crystal & space group & system & method & heat of formation [eV/atom] \\
\hline
Ba2YGaTe5 & Cmc21, orthorhombic & - & r2SCAN+rVV10 & -1.55 \\
Y24Cu7CrO48 & P-1, triclinic & - & r2SCAN+U & -3.16 \\
Ra3Zr2O7 & I4/mmm, tetragonal & - & r²SCAN & -3.38 \\
Ni2PdSb6 & P-31m, trigonal & - & r2SCAN+rVV10 & -0.23 \\
Mn4Al3 & I4/mmm, tetragonal & treated as non-magnetic & r²SCAN & 0.03 \\
PdTe7Se32 & P1, triclinic & - & r2SCAN+rVV10 & 0.10 \\
Cu2ZnGeTe3Se & Cm, monoclinic & - & HSE06+D3 & -0.27 \\
Zn15Ge17As8P24 & P1 & no spin & r2SCANh & -0.24 \\
Li3MgAl8 & P3m1, trigonal & - & r²SCAN & -0.04 \\
CaMg2Sb2 & P-3m1, trigonal & - & r2SCAN+rVV10 & -0.88 \\
Li2TeCl6 & P321, trigonal & - & r2SCAN+rVV10 & -1.37 \\
NdSmS3 & Pnma & - & HSE06 & -2.33 \\